First-principles data

crystal & symmetry & case & method & result \\
\hline
AlPSSe3 & P1 & - & DD-r2SCANH & computed largest energy gap near the Fermi level 3.095 eV; computed energy gap between occupied and unoccupied states 3.095 eV \\
Ti3Nb2Ru5 & P4/mmm & (101) face, 12.0 Å slab & vdW-DF3-opt2 & workfunction 4.01 eV \\